{"compound": "HgCu2SiSeS3", "space_group": "Pmn2_1", "method": "HSE06", "computed band gap [eV]": 1.5}
{"compound": "MnV6Si", "space_group": "Pm-3", "method": "r2SCAN", "net magnetic moment [μB/atom]": 0.0}
{"compound": "Hf3YN4", "space_group": "P6_3/mmc", "system": "(0001) surface plane", "method": "r2SCAN", "work function [eV]": 3.6}
{"compound": "Zn2CaF6", "space_group": "P-31m", "system": "(11-20) surface plane", "method": "r2SCAN", "surface energy [J/m2]": 0.7}
{"compound": "ordered Mg0.5Zn0.5O", "space_group": "R-3m", "system": "(10-14) surface plane", "method": "r2SCAN", "ionization energy [eV]": 5.3}
{"compound": "C15 Mg2La", "space_group": "Fd-3m", "method": "r2SCAN", "formation energy [eV/atom]": -0.1}
{"compound": "LiMnSnO4", "space_group": "Imma", "method": "r2SCAN+U with independent particles and r2SCAN+U's gap", "spread of the onset of absorption between polarisations [eV]": 0.12, "electronic permittivity by independent particles": 4.26, "absorption coefficient at 589 nm [per μm]": 3.40, "limiting solar efficiency of a film 50 nm thick [%]": 5.8}
{"compound": "delafossite GaCuO2", "space_group": "R-3m", "method": "HSE06", "lattice thermal conductivity along a at 300 K by the Boltzmann equation in HSE06 [W/(m K)]": 24.24, "lattice thermal conductivity along b at 300 K by the Boltzmann equation in HSE06 [W/(m K)]": 24.24, "lattice thermal conductivity along c at 300 K by the Boltzmann equation in HSE06 [W/(m K)]": 44.75, "free path beyond which half of the heat is carried at 300 K by the Boltzmann equation in HSE06 [nm]": 149.5, "mean lattice thermal conductivity with one isotope of each element at 300 K by the Boltzmann equation in HSE06 [W/(m K)]": 31.60, "share of the heat-carrying phonons' scattering that is by four-phonon collisions at 300 K by the Boltzmann equation in HSE06 [%]": 8.6}
{"compound": "HfGd2O5", "space_group": "Cmcm", "method": "HSE06", "remark": "without scattering by spins", "lattice thermal conductivity along a at 300 K by the Boltzmann equation in HSE06 [W/(m K)]": 10.18, "lattice thermal conductivity along b at 300 K by the Boltzmann equation in HSE06 [W/(m K)]": 7.15, "lattice thermal conductivity along c at 300 K by the Boltzmann equation in HSE06 [W/(m K)]": 11.83, "mean lattice thermal conductivity with one isotope of each element at 300 K by the Boltzmann equation in HSE06 [W/(m K)]": 9.76, "lattice thermal conductivity in its best direction at 300 K by the Boltzmann equation in HSE06 [W/(m K)]": 11.83}
{"compound": "ordered ZnSe0.5S0.5", "space_group": "P-4m2", "method": "HSE06", "lattice thermal conductivity along a at 300 K by the Boltzmann equation in HSE06 [W/(m K)]": 19.45, "lattice thermal conductivity along b at 300 K by the Boltzmann equation in HSE06 [W/(m K)]": 19.45, "lattice thermal conductivity along c at 300 K by the Boltzmann equation in HSE06 [W/(m K)]": 16.79, "free path beyond which half of the heat is carried at 300 K by the Boltzmann equation in HSE06 [nm]": 272.3, "mean lattice thermal conductivity with one isotope of each element at 300 K by the Boltzmann equation in HSE06 [W/(m K)]": 19.48, "share of the heat-carrying phonons' scattering that is by four-phonon collisions at 300 K by the Boltzmann equation in HSE06 [%]": 13.0}
{"compound": "β-MoB2", "space_group": "R-3m", "method": "r2SCAN+rVV10", "density [g/cm³]": 7.16, "energy above competing phases [meV/atom]": -56, "cohesive energy [eV/atom]": 6.66, "states at Fermi level [per eV per atom]": 0.30, "lab value": "density = 7.12 g/cm³ (rhomb); MoB2 (phase not stated): cohesive energy = 446.1 kcal/mol, or 6.448 eV per atom (derived from the formation enthalpy)"}
{"compound": "Cu3Mg2Y3", "space_group": "P6_3/mcm", "method": "r2SCAN", "shear modulus [GPa]": 25, "Young's modulus [GPa]": 65}
{"compound": "SnFe6Mn", "space_group": "Cmmm", "method": "r2SCAN", "density [g/cm³]": 7.90, "energy above competing phases [meV/atom]": 137, "cohesive energy [eV/atom]": 4.19, "states at Fermi level [per eV per atom]": 0.57}
{"compound": "Hg5O2F5", "space_group": "P-1", "method": "r2SCAN+rVV10", "density [g/cm³]": 10.04, "energy above competing phases [meV/atom]": 67, "cohesive energy [eV/atom]": 2.32}
{"compound": "PbCdY", "space_group": "P-62m", "system": "(21-31) surface plane", "method": "r2SCAN", "surface energy [J/m2]": 0.6}
{"compound": "ZnLa3Cl3", "space_group": "Pm-3m", "method": "r2SCAN", "transmittance of daylight through a film 10 nm thick [%]": 56, "plasmonic quality −ε1/ε2 at 633 nm": 0.35, "reflectance at 633 nm [%]": 44, "contrast of the reflectance between polarisations at 633 nm [points]": 0}
{"compound": "GaY3O6", "space_group": "Cmc2_1", "method": "r2SCAN", "lattice thermal conductivity along a at 300 K by the Boltzmann equation in r2SCAN [W/(m K)]": 5.61, "lattice thermal conductivity along b at 300 K by the Boltzmann equation in r2SCAN [W/(m K)]": 4.38, "lattice thermal conductivity along c at 300 K by the Boltzmann equation in r2SCAN [W/(m K)]": 7.27, "free path beyond which half of the heat is carried at 300 K by the Boltzmann equation in r2SCAN [nm]": 51.3, "mean lattice thermal conductivity with one isotope of each element at 300 K by the Boltzmann equation in r2SCAN [W/(m K)]": 5.76, "share of the heat-carrying phonons' scattering that is by four-phonon collisions at 300 K by the Boltzmann equation in r2SCAN [%]": 4.3}
{"compound": "Al2BaSb2O7", "space_group": "R32", "method": "HSE06", "net magnetic moment [μB/atom]": 0.0}
{"compound": "Sn2InFe3", "space_group": "P6/mmm", "system": "(30-31) surface plane", "method": "r2SCAN", "surface energy [J/m2]": 1.2}
{"compound": "Os2ThSiC", "space_group": "Cmcm", "method": "r2SCAN", "density [g/cm³]": 13.59, "energy above competing phases [meV/atom]": -52, "cohesive energy [eV/atom]": 7.48, "states at Fermi level [per eV per atom]": 0.34}
{"compound": "TcMg3N4", "space_group": "Pmn2_1", "method": "r2SCAN", "largest atomic moment [μB]": 0.47, "magnetisation [T]": 0.11, "size of the spin polarisation at Fermi level [%]": 100, "lead of parallel spins over the best other order [meV per magnetic atom]": 14}
{"compound": "Bi2SeS2", "space_group": "R-3m", "method": "HSE06", "formation energy [eV/atom]": -0.3}
{"compound": "TlLuTe2", "space_group": "R-3m", "method": "r2SCAN", "electronic permittivity by r2SCAN": 9.05}
{"compound": "Na5P3O10·6H2O", "space_group": "P-1", "method": "r2SCAN+rVV10", "net magnetic moment [μB/atom]": 0.0}